Calculated properties

B1WC run on PNO2F6 [C2/m, monoclinic] finished: computed VBM–CBM gap = 5.41 eV
DFT-LDA run on Co5B2 (cobalt boride) [C2/c, monoclinic] (remark: doubtful: it includes the strain energy of another functional's geometry) finished: ΔE_f = -0.26 eV atom⁻¹
r2SCAN+rVV10 run on Hf2TiNi4Ge4 (hafnium titanium nickel germanide) [Immm, orthorhombic] finished: DOS near E_F (about ±0.4 eV) = 0.400 states/eV per atom
rVV10 run on C20H16Cl4Cu4As4 [P-1, triclinic] (remark: without LO-TO splitting) finished: top zone-centre optical mode = 3110 cm^-1